Simulation summary

| compound | symmetry | theory | result |
|---|---|---|---|
| CeRuH6 | R-3m | r²SCAN | in-plane (ab) electron effective mass 18 m₀; electron mass parallel to the c-axis 18 m₀ |
| Ba2Mg7H18 | P-1 | r²SCAN | effective electron mass at 14° to the [101] direction 0.72 m₀; effective electron mass at 10° to the [10−1] direction 1.1 m₀; conduction-band effective mass 5° off the ac-plane normal 2.2 m₀ |
| NaSrInBr4 | Imma | r2SCAN+rVV10 | electron mass parallel to the a-axis 1.1 m₀; m_e*[010] 1.4 m₀; electron mass parallel to the c-axis 1.8 m₀ |
| Na2ZnSn2S6 | Fdd2 | r2SCAN+rVV10 | electron mass parallel to the a-axis 0.23 m₀; electron mass parallel to the c-axis 0.35 m₀; m_e*[010] 0.49 m₀ |
| C15H11NO4S | P-1 | r2SCAN+rVV10 | effective electron mass at 3° to the [011] direction 2.1 m₀; effective electron mass at 14° to the [01−1] direction 14 m₀; electron mass in a direction 13° away from the perpendicular to the b–c plane 29 m₀ |
| CsZnTiOF5 | Imma | r²SCAN | electron mass parallel to the a-axis 0.67 m₀; electron mass parallel to the c-axis 35 m₀ |
| KPbPdF6 | Imma | r²SCAN | electron mass parallel to the c-axis 1.2 m₀; electron mass parallel to the a-axis 2.0 m₀ |
| CsNpSbO6 | Imma | r²SCAN | m_e*[010] 0.98 m₀; electron mass parallel to the a-axis 1.0 m₀; electron mass parallel to the c-axis 1.1 m₀ |
| C11H9BrN4S | Pc | r2SCAN+rVV10 | effective electron mass at 28° to the [101] direction 4.2 m₀; effective electron mass at 22° to the [10−1] direction 9.7 m₀; m_e*[010] 25 m₀ |
| CeOsP2 | R-3m | r²SCAN | in-plane (ab) electron effective mass 2.5 m₀; electron mass parallel to the c-axis 2.7 m₀ |
| NaPbMnO4 | Imma | r2SCAN+U | m_e*[010] 0.35 m₀; electron mass parallel to the a-axis 0.43 m₀; electron mass parallel to the c-axis 0.53 m₀ |
| C15H17N3O3S | P-1 | r2SCAN+rVV10 | effective electron mass at 7° to the a direction 5.9 m₀; conduction-band effective mass 16° off the ac-plane normal 30 m₀; m_e* at 14° from the ab-plane normal 47 m₀ |